Sn2As2Se5 in P-3m1, +1.5% shear strain between [1-100] and [0001] | rev-vdW-DF2 | ΔE vs. the undeformed cell 0.628 meV per atom | τ_shear 0.520 GPa